First-principles data

Compound, Functional, Remark, "Relative energy of substitutional La, referenced to the most stable La state there [eV]", E(La_Rh + V_Rh pair) − E(most stable La state there) [eV]
La diffusing along the Σ11 (113)[1-10] STGB of fcc Rh, RPBE, the same calculation in r2SCAN missed its lab check, 0.77, 0.00